Simulation summary

crystal; space group; system; functional; remark; result
alpha-quartz SiO2; P3221; Au on Si's site, charge 0, spin 1/2, about C1 symmetry, nucleus: O with 2 Si at 1.61 to 1.62 Å, 6.05 Å from the atom with the most spin; PBEsol on HSE06 geometries; -; "isotropic part of the ¹⁷O hyperfine tensor -0.11 MHz; axial component of the ¹⁷O hyperfine tensor, (A∥ − A_iso)/2 -5.60 MHz; nuclear quadrupole coupling constant of ¹⁷O -4.49 MHz; net unpaired spin inside the atomic Voronoi polyhedron 0.033 electrons"
m-hafnia; -; nearest-neighbor N_O–F_O pair, charge +1, spin 1/2, on the O site with 3 Hf at a mean 2.08 Å and the O site with 3 Hf at a mean 2.08 Å, about C1 symmetry, nucleus: O with 3 Hf at 2.04 to 2.14 Å, 2.87 Å from the atom with the most spin; PBEsol on HSE06 geometries; this charge is never the stable one; "isotropic part of the ¹⁷O hyperfine tensor -5.90 MHz; axial component of the ¹⁷O hyperfine tensor, (A∥ − A_iso)/2 -6.32 MHz; nuclear quadrupole coupling constant of ¹⁷O -0.73 MHz; net unpaired spin inside the atomic Voronoi polyhedron 0.041 electrons"
α-Al2O3; R-3c; Si on Al's site next to a vacancy of O, charge 0, spin 1/2, about C1 symmetry, nucleus: O with 4 Al at 1.83 to 2.02 Å, 4.35 Å from the atom with the most spin; r²SCAN on HSE06 geometries; "this charge is never the stable one; in a test radical the isotropic part was over 25% off the all-electron value"; "isotropic part of the ¹⁷O hyperfine tensor -90.1 MHz; axial component of the ¹⁷O hyperfine tensor, (A∥ − A_iso)/2 -7.95 MHz"
HfZrO4 (HZO); No. 7; N_i, polar orthorhombic phase, Hf and Zr in alternate (001) planes, charge +2, spin 1/2, about C1 symmetry, nucleus: O with 2 Hf at 2.14 to 2.30 Å, 2 Zr at 2.20 to 2.21 Å and 1 N at 2.36 Å, 2.36 Å from the atom with the most spin; PBEsol on HSE06 geometries; -; "isotropic part of the ¹⁷O hyperfine tensor -11.1 MHz; axial component of the ¹⁷O hyperfine tensor, (A∥ − A_iso)/2 -6.76 MHz; nuclear quadrupole coupling constant of ¹⁷O -1.23 MHz; net unpaired spin inside the atomic Voronoi polyhedron 0.041 electrons"
monoclinic zirconium dioxide; No. 14; As_O, charge +2, spin 1/2, on the O site with 3 Zr at a mean 2.09 Å, about C1 symmetry, nucleus: O with 3 Zr at 2.04 to 2.15 Å, 2.67 Å from the atom with the most spin; HSE06; this charge is never the stable one; "isotropic part of the ¹⁷O hyperfine tensor -15.4 MHz; axial component of the ¹⁷O hyperfine tensor, (A∥ − A_iso)/2 -6.34 MHz; nuclear quadrupole coupling constant of ¹⁷O -0.83 MHz; nuclear quadrupole coupling asymmetry η 0.62; net unpaired spin inside the atomic Voronoi polyhedron 0.042 electrons; Ns↑ − Ns↓ in the atom's PAW sphere 0.002 electrons"
InGaZnO4 (IGZO); No. 10; Ga_i, Ga and Zn ordered in rows, charge +2, spin 1/2, about Cs symmetry, nucleus: O with 2 Ga at 1.93 to 2.03 Å and 2 In at 2.27 Å, 3.07 Å from the atom with the most spin; r²SCAN on HSE06 geometries; "this charge is never the stable one; in a test radical the isotropic part was over 25% off the all-electron value"; "isotropic part of the ¹⁷O hyperfine tensor -79.2 MHz; axial component of the ¹⁷O hyperfine tensor, (A∥ − A_iso)/2 -9.68 MHz"